Calculated properties

Ca<sub>2</sub>Ag<sub>3</sub>Ga<sub>4</sub>Sn (P-4m2) was studied in r2SCAN, where its Ca 3d PDOS at E<sub>F</sub> (states/eV/Ca atom) equals 0.32, its Ag 4d PDOS at E<sub>F</sub> (states/eV/Ag atom) equals 0.071, its Ga 4s PDOS at E<sub>F</sub> (states/eV/Ga atom) equals 0.050, its Ga 4p PDOS at E<sub>F</sub> (states/eV/Ga atom) equals 0.49, its Sn 5s PDOS at E<sub>F</sub> (states/eV/Sn atom) equals 0.024 and its Sn 5p PDOS at E<sub>F</sub> (states/eV/Sn atom) equals 0.23.
Within r2SCAN+rVV10, Ba<sub>2</sub>SnBiP (P2<sub>1</sub>/m) is found to have a Ba 5d PDOS at E<sub>F</sub> (states/eV/Ba atom) of 0.021, a Sn 5s PDOS at E<sub>F</sub> (states/eV/Sn atom) of 0.017, a Sn 5p PDOS at E<sub>F</sub> (states/eV/Sn atom) of 0.026, a Bi 6s PDOS at E<sub>F</sub> (states/eV/Bi atom) of 0.003, a Bi 6p PDOS at E<sub>F</sub> (states/eV/Bi atom) of 0.093 and a P 3p PDOS at E<sub>F</sub> (states/eV/P atom) of 0.044.
Within r2SCAN, Ca<sub>3</sub>CuAu (C2/m) is found to have a Ca 3d PDOS at E<sub>F</sub> (states/eV/Ca atom) of 0.58, a Cu 3d PDOS at E<sub>F</sub> (states/eV/Cu atom) of 0.055 and an Au 5d PDOS at E<sub>F</sub> (states/eV/Au atom) of 0.035.
Within r2SCAN, Mg<sub>2</sub>Rh<sub>5</sub>AlSi<sub>2</sub> (P4/mbm) is found to have a Rh 4d PDOS at E<sub>F</sub> (states/eV/Rh atom) of 0.30, an Al 3p PDOS at E<sub>F</sub> (states/eV/Al atom) of 0.17 and a Si 3p PDOS at E<sub>F</sub> (states/eV/Si atom) of 0.17.
Within r2SCAN+rVV10, BiSn<sub>5</sub>Te<sub>4</sub> (I4/mmm) is found to have a Bi 6s PDOS at E<sub>F</sub> (states/eV/Bi atom) of 0.031, a Bi 6p PDOS at E<sub>F</sub> (states/eV/Bi atom) of 0.47, a Sn 5s PDOS at E<sub>F</sub> (states/eV/Sn atom) of 0.077, a Sn 5p PDOS at E<sub>F</sub> (states/eV/Sn atom) of 0.10, a Te 5s PDOS at E<sub>F</sub> (states/eV/Te atom) of 0.009 and a Te 5p PDOS at E<sub>F</sub> (states/eV/Te atom) of 0.14.
YSc<sub>5</sub>Al<sub>6</sub> (Immm) was studied in r2SCAN, where its Y 4d PDOS at E<sub>F</sub> (states/eV/Y atom) equals 0.44, its Sc 3d PDOS at E<sub>F</sub> (states/eV/Sc atom) equals 0.52 and its Al 3p PDOS at E<sub>F</sub> (states/eV/Al atom) equals 0.097.
Within r2SCAN, NiAg<sub>2</sub>Zn<sub>3</sub> (Cmmm) is found to have a Ni 3d PDOS at E<sub>F</sub> (states/eV/Ni atom) of 0.62, an Ag 4d PDOS at E<sub>F</sub> (states/eV/Ag atom) of 0.042 and a Zn 3d PDOS at E<sub>F</sub> (states/eV/Zn atom) of 0.006.
Within r2SCAN, Mg<sub>14</sub>HfBi (P-6m2) is found to have a Hf 5d PDOS at E<sub>F</sub> (states/eV/Hf atom) of 1.86, a Bi 6s PDOS at E<sub>F</sub> (states/eV/Bi atom) of 0.017 and a Bi 6p PDOS at E<sub>F</sub> (states/eV/Bi atom) of 0.45.
Ti<sub>2</sub>ZnC MAX phase was studied in r2SCAN, where its Ti 3d PDOS at E<sub>F</sub> (states/eV/Ti atom) equals 0.79, its Zn 3d PDOS at E<sub>F</sub> (states/eV/Zn atom) equals 0.015 and its C 2p PDOS at E<sub>F</sub> (states/eV/C atom) equals 0.080.
TiPd<sub>15</sub>Sn<sub>4</sub> (P4/mmm) was studied in r2SCAN, where its Ti 3d PDOS at E<sub>F</sub> (states/eV/Ti atom) equals 0.52, its Pd 4d PDOS at E<sub>F</sub> (states/eV/Pd atom) equals 0.10, its Sn 5s PDOS at E<sub>F</sub> (states/eV/Sn atom) equals 0.040 and its Sn 5p PDOS at E<sub>F</sub> (states/eV/Sn atom) equals 0.23.
Within r2SCAN, Ba<sub>6</sub>PtAu<sub>2</sub> (P2<sub>1</sub>/c) is found to have a Ba 5d PDOS at E<sub>F</sub> (states/eV/Ba atom) of 0.81, a Pt 5d PDOS at E<sub>F</sub> (states/eV/Pt atom) of 0.058 and an Au 5d PDOS at E<sub>F</sub> (states/eV/Au atom) of 0.028.
Within r2SCAN+rVV10, Ba<sub>6</sub>PtSb<sub>2</sub>N (P2<sub>1</sub>/c) is found to have a Ba 5d PDOS at E<sub>F</sub> (states/eV/Ba atom) of 0.33, a Pt 5d PDOS at E<sub>F</sub> (states/eV/Pt atom) of 0.010, a Sb 5s PDOS at E<sub>F</sub> (states/eV/Sb atom) of 0.015, a Sb 5p PDOS at E<sub>F</sub> (states/eV/Sb atom) of 0.082 and a N 2p PDOS at E<sub>F</sub> (states/eV/N atom) of 0.092.
Within r2SCAN, Ca4Mg3Ag (P4/mmm) is found to have a Ca 3d PDOS at E<sub>F</sub> (states/eV/Ca atom) of 0.84 and an Ag 4d PDOS at E<sub>F</sub> (states/eV/Ag atom) of 0.026.
Within r2SCAN, Sc<sub>12</sub>Ni<sub>6</sub>Cu (Im-3) is found to have a Sc 3d PDOS at E<sub>F</sub> (states/eV/Sc atom) of 1.08, a Ni 3d PDOS at E<sub>F</sub> (states/eV/Ni atom) of 0.34 and a Cu 3d PDOS at E<sub>F</sub> (states/eV/Cu atom) of 0.031.
Within r2SCAN, Zr3Ti2Ge3 (P63/mcm) is found to have a Zr 4d PDOS at E<sub>F</sub> (states/eV/Zr atom) of 0.48, a Ti 3d PDOS at E<sub>F</sub> (states/eV/Ti atom) of 0.94, a Ge 4s PDOS at E<sub>F</sub> (states/eV/Ge atom) of 0.004 and a Ge 4p PDOS at E<sub>F</sub> (states/eV/Ge atom) of 0.060.
Within r2SCAN, Tb2Cr2C3 (C2/m) is found to have a Tb 5d PDOS at E<sub>F</sub> (states/eV/Tb atom) of 0.35, a Cr 3d PDOS at E<sub>F</sub> (states/eV/Cr atom) of 0.98 and a C 2p PDOS at E<sub>F</sub> (states/eV/C atom) of 0.085.